Q: What does PET-OMAD-S (machine-learned potential) give for AgAlSeTe (I212121)?
A: The bulk modulus is 51 GPa.

Task: estimate the PBEsol+D3 result for In2SeS (R3m, rhombohedral).
Answer: volume per atom 26.7 Å³ per atom

Task: estimate the DFT-PBEsol result for ZrMo3CN3 (Amm2).
Answer: softest optical mode frequency at q = 0 (negative if unstable) 131.8 cm^-1

Q: What does N12 give for BeOsPb (I4mm, tetragonal)?
A: The bulk modulus is 141 GPa.

Task: estimate the B3PW91 result for Ga3NP2 (C222).
Answer: computed electronic band gap 1.33 eV

Task: estimate the PBEsol+D3 result for Al2In2SnO8 (C2/m, monoclinic).
Answer: me* 0.29 m0

Task: estimate the DFT-r2SCAN result for SrRhCl6 (R-3m, rhombohedral) (remark: doubtful: it relaxed to a cell whose proportions differ from the given one's by over 8%).
Answer: electronic DOS in a window of about ±0.2 eV centered on the Fermi energy 0.509 states/eV per atom, spin polarisation in the vicinity of the Fermi level -96.02 %, elastic stiffness constant C11 13.07 GPa, elastic stiffness constant C12 14.45 GPa, elastic stiffness constant C13 30.09 GPa and elastic stiffness constant C33 82.06 GPa

Task: estimate the DFT-PBEsol result for TiZnAl (P-6m2, hexagonal).
Answer: orientation-averaged ρλ product 18.35 10⁻¹⁶ Ω m², resistivity–mean free path product in the basal plane 41.63 10⁻¹⁶ Ω m², ρλ figure of merit for c-axis transport 8.663 10⁻¹⁶ Ω m², Poisson's ratio from the Hill-averaged bulk and shear moduli 0.204, aggregate compressional wave velocity VP 6.781 km s⁻¹ and speed of sound (shear waves, polycrystal) 4.134 km s⁻¹